Calculated properties

Compound; Space group; Method; Refractive index at 589 nm (across c); Refractive index at 589 nm (along c)
MgMn(OH)2Cl2; P3m1; r²SCAN+U+rVV10 shifted to the HSE06 gap; 1.77; 1.78